Compound	Symmetry	Case	Theory	Outward shift δz of outer Br atoms with respect to mid-slab [Å]
orthorhombic SrBr<sub>2</sub> (strontium bromide)	Pnma	(101)-oriented surface, terminated by a half layer of Br, with Sr beneath	r2SCAN+rVV10	0.32